MgIn₂SiN₄ (I4̄2m) by r2SCAN -> harmonic average of the effective mass of holes over crystal directions 1.140 m_e
MgSc4Al5 (P4/mmm), -1.5% biaxial strain in the (001) plane by PBEsol -> density of states N(E) averaged over approximately EF ± 0.2 eV 0.637 states/eV per atom, ΔE vs. the undeformed cell 1.714 meV/atom, average in-plane stress (tensile positive) -0.739 GPa
Hg4Be3Se2Te5 (R3m) by PBEsol -> V/N 27.5 Å3/atom
NaSnAs (P6₃mc) by r2SCAN -> V/N 27.3 Å3/atom
Pb₂Se₃ (R3̄c), (0001) in-plane biaxial strain of +0.5% by r2SCAN+rVV10 -> lattice parameter along the a axis 7.345 angstrom, cell length c 19.61 angstrom, calculated density 7.081 g/cm3, average nearest-neighbor distance 2.874 angstrom, shortest Se–neighbor distance in the first coordination shell 2.874 angstrom, distance from Se to its farthest first-shell neighbor 2.977 angstrom
BaAu₂HfSe₄ (I222) by HSE06 -> calculated electronic band gap 1.99 eV
LiBa₂O₆Br (Fm3̄m) by MACE-MPA-0 (machine-learned potential) -> polycrystalline longitudinal elastic wave velocity vl 5.028 km/s, transverse wave speed cT in a polycrystalline solid 2.783 km/s, Debye temperature derived from elastic moduli 386.8 K
Cu₂CdO₄ (I4₁/a), (001) in-plane biaxial strain of +1.5% by MACE-MPA-0 (machine-learned potential) -> ΔE vs. the undeformed cell 2.659 meV/atom, average in-plane stress (tensile positive) 2.423 GPa
C₈H₁₆N₂O₈S₂ (P1̄), -0.5% uniaxial deformation along [001] by r2SCAN+D3(BJ) (remark: doubtful) -> harmonic average of the effective mass of holes over crystal directions 6.833 m_e
TaMoCo3Cu (R3m) by PET-OMat-S (machine-learned potential) -> V/N 12.6 Å3/atom
CaH₂Se₂ (P3̄m1) by HSE06 -> calculated lowest direct bandgap 4.203 eV
Te2O3F2 (P-1), +3.6% uniaxial strain along [100], other dimensions held by HSE06+D3(BJ) -> calculated lowest direct bandgap 4.813 eV, optical transition energy (median) 8.373 eV
PtNi₇ (P6̄m2), (0001) in-plane biaxial strain of +1.2% by PBEsol+DMFT -> largest long-lived d-shell local moment in the paramagnetic state 0.466 μ_B, instantaneous d-shell moment (maximum over sites) 1.052 μ_B, quasiparticle mass enhancement 1/Z 2.345
Ca₂Ir₂Al (Immm), +0.75% uniaxial deformation along [001] by vdW-DF-C09 -> density of states N(E) averaged over approximately EF ± 0.2 eV 0.444 states/eV per atom
ordered PbZnSe₀.₅Te₁.₅ (P4̄m2) by r2SCAN -> calculated lowest direct bandgap 1.121 eV
Ti₂AlRuN₄ (P6̄m2) by r2SCAN+D3(BJ)-ATM -> formation enthalpy -0.87 eV per atom